Si4O5N2 on Si(001), N vacancy (charge -1; 1.6 Å into the amorphous Si4O5N2 from the interface; nearest its centre are Si at 1.0 Å, Si at 1.5 Å and Si at 2.1 Å) in a stack by PBEsol on HSE06 geometries (remark: atoms' shifts narrowly missed their lab check; one small model of the interface) => initial-state N 1s binding-energy shift caused by the defect (one atom 2.9 Å from the defect's centre) -0.78 eV, initial-state O 1s binding-energy shift caused by the defect (one atom 2.9 Å from the defect's centre, the lower in value of 2 sorts there) -0.48 eV, initial-state O 1s binding-energy shift caused by the defect (one atom 2.9 Å from the defect's centre, the higher in value of 2 sorts there) -0.27 eV, initial-state Si 2p binding-energy shift caused by the defect (one atom 3.0 Å from the defect's centre, the lower in value of 2 sorts there) -0.61 eV, initial-state Si 2p binding-energy shift caused by the defect (one atom 3.0 Å from the defect's centre, the higher in value of 2 sorts there) -0.14 eV, initial-state Si 2p binding-energy shift caused by the defect (one atom 3.1 Å from the defect's centre) -0.36 eV